Simulation summary

## lithium manganese(III) oxide (LiMnO$_2$) (Fddd), lead incorporated on the lithium sublattice, 1 in 8
PBEsol+U results
total spin magnetic moment of the cell: 1 μ_B
maximum local spin moment: 3.826 μ_B

## Li$_4$OBr$_2$ (I4/mmm), platinum incorporated on the lithium sublattice (10-fold site), 1 in 36
rMS-RPBEl results
total spin magnetic moment of the cell: 1 μ_B
maximum local spin moment: 0.592 μ_B

## Sc$_2$Mg$_3$SiO$_8$ (Cm), copper incorporated on the magnesium sublattice (site 1 of 3), 1 in 6
MS-B86bl results
total spin magnetic moment of the cell: 0.999 μ_B
maximum local spin moment: 0.669 μ_B

## rhombohedral Al$_3$NdB$_4$O$_{12}$, neutral boron antisite on the aluminum site, 40-atom cell
TASK results
total spin magnetic moment of the cell: 6 μ_B
maximum local spin moment: 2.871 μ_B

## scheelite lutetium orthovanadate, platinum incorporated on the vanadium sublattice, 1 in 4
DFT (r2SCAN) results
total spin magnetic moment of the cell: 1 μ_B
maximum local spin moment: 0.346 μ_B

## galena (PbS) (Fm-3m), Ni substituting for Pb, 1 in 16
DFT (PBEsol) results
total spin magnetic moment of the cell: 2 μ_B
maximum local spin moment: 0.977 μ_B

## FrCrSe2 (R3m), P substituting for Se (site 1 of 2), 1 in 14
DFT (r2SCAN) results
total spin magnetic moment of the cell: 20 μ_B
maximum local spin moment: 3.243 μ_B

## KRhO2 (R-3m), N substituting for O, 12.5% N
DFT-LDA results
total spin magnetic moment of the cell: 0.978 μ_B
maximum local spin moment: 0.305 μ_B

## ZrCaTeO$_6$ (P312), nitrogen incorporated on the oxygen sublattice, 1 in 18
DFT (r2SCAN) results
total spin magnetic moment of the cell: 1 μ_B
maximum local spin moment: 0.720 μ_B

## ilmenite magnesium titanate, tellurium incorporated on the magnesium sublattice, 1 in 8
PBEsol+SOC results
total spin magnetic moment of the cell: 1.987 μ_B
maximum local spin moment: 0.340 μ_B
maximum absolute site-resolved orbital moment m$_{orb}$: 0.014 μ_B

## Ag$_2$BeGeSe$_4$ (I$\bar{4}$), bismuth incorporated on the selenium sublattice, 1 in 16
r²SCAN+D3(BJ)-ATM results
total spin magnetic moment of the cell: 1 μ_B
maximum local spin moment: 0.206 μ_B

## Sr2FeNbO6 (Fm-3m), Zn substituting for Fe, 1 in 4
DFT (r2SCAN) results
remark: not the ground state
total spin magnetic moment of the cell: 14.03 μ_B
maximum local spin moment: 3.869 μ_B

## LaK$_2$O$_6$I (Fm$\bar{3}$m), nitrogen incorporated on the oxygen sublattice, 16.7% N
WC results
total spin magnetic moment of the cell: 1 μ_B
maximum local spin moment: 0.521 μ_B

## SrH$_2$S$_2$ (P$\bar{3}$m1), neutral hydrogen vacancy, 45-atom cell
vdW-DF-C09 results
total spin magnetic moment of the cell: 1 μ_B

## calcium bismuth titanium oxide (CaBi$_2$TiO$_6$) (R3), cadmium incorporated on the bismuth sublattice (3-fold site), 1 in 6
DFT-LDA results
remark: doubtful: the moment doesn't fit the electron count, so bands are partly filled on this k-mesh
total spin magnetic moment of the cell: 0.852 μ_B
maximum local spin moment: 0.115 μ_B

## barium nickel oxide (Ba$_3$NiO$_4$) (R$\bar{3}$c), cobalt incorporated on the nickel sublattice, 1 in 4
rMS-RPBEl results
total spin magnetic moment of the cell: 8.999 μ_B
maximum local spin moment: 2.385 μ_B